{"formula": "Co2FeAl", "sg": "Fm-3m", "xc": "DFT-r2SCAN", "incompressibility [GPa]": 205}